Calculated properties

Formula	Symmetry	System	Functional	μ(Mn) at the nearest site to the fault plane [Bohr magnetons]	μ(Mn) far from the fault [Bohr magnetons]
molybdenum	Im-3m	Mn substituting for Mo at the unstable stacking fault for 1/2[1-11] slip on (110)	r2SCAN	3.40	3.34